{"formula": "Ta self-diffusion along the Σ3 (111)[1-10] symmetric tilt grain boundary in bcc Ta", "xc": "RPBE", "remark": "the same calculation in r2SCAN missed its lab check; may depend on the cell's width", "formation energy of the Ta self-interstitial atom (SIA) [eV]": 1.15}